Calculated properties

a thermal average over PBEsol's bands (fitted to HSE06's, with spin-orbit coupling) predicts that chalcopyrite ZnSiAs2 has a HSE06 conductivity effective mass of electrons of 0.353 mₑ.
r²SCAN predicts that PuVSi3 (#194) has a modulus of elasticity in shear of 94 GPa and a modulus of elasticity of 224 GPa.
rev-vdW-DF2 gives CaGaGe (#156) a ρ of 4.50 g/cm3, an E_compound − E_competing phases of 34 meV atom⁻¹ and a total DOS at the Fermi energy of 0.37 per eV per atom.
linear response in r2SCAN predicts that YCuIn2 (I4/mmm) has an electron-phonon coupling parameter λel-ph of 0.30.
r²SCAN predicts that GaAl2N3 (#36) (temperature: 300) has a c-axis lattice thermal conductivity at 300 K from the Boltzmann transport equation with r2SCAN of 113.34 W/(m·K) and a relative increase in r²SCAN κ_lat at T = 300 K on removing phonon-isotope scattering of 3.63 %.
r²SCAN predicts that the (010) BaLaCuTe3 surface (#63) has a surface energy per unit area of 0.42 J m-2.
r²SCAN predicts that orthorhombic RuB2 has a ΔEf of -0.31 eV atom⁻¹.
r²SCAN predicts that Zn3Ti2O7 (#36) has a ρ of 5.49 g/cm3, an E_compound − E_competing phases of 68 meV atom⁻¹ and an E_coh of 5.21 eV atom⁻¹.